Computed values

r2SCAN meta-GGA gives O on C's site at the Si core of the 90° Shockley partial in SiC [F-43m] (Burgers vector 1/6⟨112⟩, line along ⟨110⟩, glide plane (111), core structure: glide set, with the double-period reconstruction, one defect per 12.3 Å of line) (remark: this method missed its lab check in Si) a binding energy to the dislocation (positive = attractive) at a Fermi level 0.52 eV above the VBM of 0.78 eV and a binding energy to the dislocation (positive = attractive) at a Fermi level 1.72 eV above the VBM of 1.52 eV.

HSE06 on r2SCAN geometries predicts that chromium on the gallium site at the undissociated screw dislocation in GaAs [F-43m] (Burgers vector 1/2⟨110⟩, line along ⟨110⟩, core structure: glide set, reconstructed with a double period, one defect per 16.0 Å of line) (remark: the same calculation in r2SCAN missed its lab check in Si) has a defect–dislocation interaction energy at defect charge q = -1, with attraction counted as positive of 1.15 eV and a defect–dislocation interaction energy at defect charge q = 0, with attraction counted as positive of 0.92 eV.

dielectric-dependent r2SCAN hybrid on r2SCAN geometries predicts that Zn_i at the 90° Shockley partial in Si [Fd-3m] (Burgers vector 1/6⟨112⟩, line along ⟨110⟩, glide plane (111), core structure: glide set, with the single-period reconstruction, one defect per 15.4 Å of line) (remark: the same calculation in r2SCAN missed its lab check; the clean core has a lower form, which was corrected for) has a defect–dislocation interaction energy at E_F = E_g/2 above the VBM, attraction counted as positive, charge 0 at the core and +1 in bulk of 0.94 eV.

HSE06 on r2SCAN geometries predicts that Si on In's site at the P core of the perfect 60° dislocation in InP [F-43m] (Burgers vector 1/2⟨110⟩, line along ⟨110⟩, glide plane (111), core structure: glide set, with a 5/7 ring and a single period, one defect per 16.7 Å of line) (remark: the same calculation in r2SCAN missed its lab check in Si; includes the potential of a charged line, which depends on the cell) has a defect–dislocation interaction energy at defect charge q = +1, with attraction counted as positive of 0.86 eV.